DFT results

According to r²SCAN with spin–orbit coupling, NaNO in #14 has a r2SCAN band gap with spin-orbit coupling of 3.77 eV.
According to r²SCAN with spin–orbit coupling, Ag2CeRb2S4 in #12 has a r2SCAN band gap with spin-orbit coupling of 0.42 eV.
At the r²SCAN with spin–orbit coupling level, MgCd2P2O8 in #2 shows a r2SCAN band gap with spin-orbit coupling of 3.71 eV.
At the r²SCAN with spin–orbit coupling level, Sn2ZnMgK4 in #12 shows a r2SCAN band gap with spin-orbit coupling of 0.39 eV.
At the r²SCAN with spin–orbit coupling level, SnSr2Se5 in #18 shows a r2SCAN band gap with spin-orbit coupling of 1.28 eV.
At the r²SCAN with spin–orbit coupling level, TiTlLi3S4 in #215 shows a r2SCAN band gap with spin-orbit coupling of 2.82 eV.
At the r²SCAN with spin–orbit coupling level, RaTiAs2O8 in #12 shows a r2SCAN band gap with spin-orbit coupling of 3.10 eV.
According to r²SCAN with spin–orbit coupling, La3Al5S12 in Ia-3d has a r2SCAN band gap with spin-orbit coupling of 2.41 eV.